Calculated properties

| Compound | Symmetry | Case | Theory | Remark | Result |
|---|---|---|---|---|---|
| BaPdGe2 | R-3m | - | PET-OMat-S (machine-learned potential) | - | volume 24.7 Å³/atom |
| Hg2Mg4SeTe5 | P3m1 | +1.6% uniaxial strain along [11-20], other dimensions held | PET-OMat-S (machine-learned potential) | - | lowest optical phonon at the zone centre (negative if imaginary) 15.98 cm⁻¹ |
| BaBi2Al2O7 | R32 | +0.75% biaxial strain in the (0001) plane | PBEsol | - | computed smallest direct gap 3.377 eV |
| half-Heusler LiCdAs | - | - | PET-OMAD-S (machine-learned potential) | - | shear modulus (Hill average) 27.92 GPa; Young's modulus (Hill average) 70.12 GPa; elastic constant C11 78.45 GPa; elastic constant C12 32.52 GPa; elastic constant C44 31.82 GPa; Poisson's ratio (Hill average) 0.256 |
| Al4CN2O | #121 | - | B1WC | - | computed band gap 3.01 eV |
| Nb5Ni | #123 | - | HSE06 | - | lowest optical phonon at the zone centre (negative if imaginary) 53.79 cm⁻¹ |
| W2V2CN3 | Cmmm | on the lattice of Ti2V2CN3 | PBEsol | - | density of states within about 0.2 eV of the Fermi level 0.654 states/eV per atom |
| BaGaAlSe4 | P4/nbm | - | PBEsol | - | energy of formation -1.19 eV/atom |
| ordered Hf0.25Ti0.75S2 | #166 | - | HSE06 | doubtful: it includes the strain energy of another functional's geometry | energy of mixing from TiS2 and HfS2 in the Fd-3m structure 8.239 meV/atom |
| Ta2Nb3Mn | #166 | - | AM05 | doubtful: it includes the strain energy of another functional's geometry | energy of formation 0.04 eV/atom |
| ScAl3Ga2N6 | #156 | - | TASK | - | computed band gap 3.87 eV |
| V2RhGa | P4/mmm | - | r2SCAN | - | density 8.464 g/cm³; mean distance to the nearest neighbour 2.566 Å; lattice constant a 3.630 Å; lattice constant c 4.088 Å; mean distance from the Rh site to its 12 nearest neighbours 2.678 Å |